- MgCd$_3$Se$_4$ (space group P$\bar{4}$3m), neutral selenium vacancy, Se-rich limit: r2SCAN+rVV10 formation energy 3.1 eV
- InAlP2 (space group P-4m2), (112) surface: r2SCAN ionization energy 5.7 eV
- InTe3 (space group Cmcm): r2SCAN+rVV10 density 6.73 g/cm³, energy above competing phases 79 meV/atom, cohesive energy 2.73 eV/atom, states at Fermi level 0.35 per eV per atom
- Nb$_4$As$_3$ (space group Cmcm): PBEsol computed band gap 0.0 eV